Computed values

Crystal  System  Theory  Remark  BE(Ge 3d5/2) relative to E$_{vac}$ of the surface prior to adsorption (single-line experimental calibration) [eV]  E$_B$(Ge 3d5/2) − E$_B$(substrate Ge 3d5/2) [eV]
pristine p(2×2)-reconstructed Ge(100) with buckled dimers  surface Ge atom (bonded to 3 Ge, and to Hf of the adsorbate; 0.3 Å below the adsorbate-free surface's top heavy atom) beside the adsorbed product of the step HfCl4 → HfCl3* + Cl*, at a coverage of 0.78/nm²  HSE06 ΔSCF on r2SCAN+rVV10 geometries  its lab check passed, but had no case like this; a 3p hole stands in for the 3d one; the product may have lower forms  33.57  -0.25